Computed values

Q: What does HSE06 hybrid DFT give for ScBi31Ca16O64 [Cm]?
A: The calculated E_gap is 2.89 eV.

Task: estimate the r2SCAN meta-GGA result for CdCu2SiTe2S2 [C2].
Answer: calculated E_gap 0.98 eV